First-principles data

Crystal & Space group & System & Method & Remark & Result \\
\hline
3C-SiC & F-43m & interstitial Si, 3C polytype, charge +2, spin 1, about C3v symmetry, nucleus: C with 4 Si at 1.82 to 1.90 Å, 3.66 Å from the atom with the most spin, mean of 9 alike & hybrid DFT (HSE06) & the ground state is unsure; the cell is far too small for this state & isotropic HFCC for ¹³C 12.6 MHz; ¹³C anisotropic hyperfine parameter b (A∥ = a + 2b) 0.06 MHz; N↑ − N↓ in the atom's Voronoi cell 0.007 electrons; site-projected net spin of s character (PAW sphere) 0.003 electrons; net p-electron spin within the atom's projector augmented-wave sphere -0.002 electrons \\
cubic diamond (carbon) & - & pair made of a substitutional oxygen atom and a monovacancy (OC–VC), charge +1, spin 1/2, about Cs symmetry, nucleus: C with 4 C at 1.53 to 1.55 Å, 2.42 Å from the atom with the most spin, mean of 2 alike, the lower in isotropic coupling's size of 2 such & DD-PBE0 on HSE06 geometries & may be spin-contaminated & isotropic HFCC for ¹³C 27.8 MHz; ¹³C anisotropic hyperfine parameter b (A∥ = a + 2b) 4.44 MHz; N↑ − N↓ in the atom's Voronoi cell 0.034 electrons \\
c-indium oxide & - & pair made of carbon substituting for oxygen and fluorine substituting for oxygen (CO–FO), charge 0, spin 1/2, about C1 symmetry, nucleus: C with 4 In at 2.11 to 2.33 Å, part of the defect and with the most spin & r2SCAN on HSE06 geometries & this charge is never the stable one; in a test radical the isotropic part was over 25% off the all-electron value & isotropic HFCC for ¹³C 109 MHz; ¹³C anisotropic hyperfine parameter b (A∥ = a + 2b) 56.2 MHz \\
m-hafnium oxide & - & pair made of carbon substituting for oxygen and yttrium substituting for hafnium (CO–YHf), charge 0, spin 1/2, on the O site with 3 Hf at a mean 2.08 Å, about C1 symmetry, nucleus: C with 1 O at 1.47 Å, 2 Hf at 2.14 to 2.23 Å and 1 Y at 2.83 Å, part of the defect and with the most spin & hybrid DFT (HSE06) & - & isotropic HFCC for ¹³C 78.8 MHz; ¹³C anisotropic hyperfine parameter b (A∥ = a + 2b) 64.7 MHz; N↑ − N↓ in the atom's Voronoi cell 0.723 electrons; site-projected net spin of s character (PAW sphere) 0.023 electrons; net p-electron spin within the atom's projector augmented-wave sphere 0.348 electrons \\
h-boron nitride & P63/mmc & pair made of carbon substituting for nitrogen and oxygen substituting for nitrogen (CN–ON), at the measured lattice, charge +1, spin 1/2, about Cs symmetry, nucleus: C with 3 B at 1.49 to 1.52 Å, part of the defect and with the most spin & r2SCAN on HSE06 geometries & in a test radical the isotropic part was over 25% off the all-electron value & isotropic HFCC for ¹³C 66.1 MHz; ¹³C anisotropic hyperfine parameter b (A∥ = a + 2b) 53.4 MHz \\